Calculated properties

binary-encounter-Bethe (BEB) theory on Hartree-Fock orbitals with an ωB97M-V threshold run on gaseous Ga(OH)(Me-amd)2, name: bis(N,N'-dimethylacetamidinato)(hydroxo)gallium (remark: not checked against measurements) finished: electron energy at the ionization cross section maximum = 80 eV
binary-encounter-Bethe (BEB) theory on G0W0 levels//ωB97X-D3(BJ) run on gaseous AlMe(OH), name: hydroxo(methyl)aluminium (remark: not checked against measurements) finished: electron energy at the ionization cross section maximum = 68 eV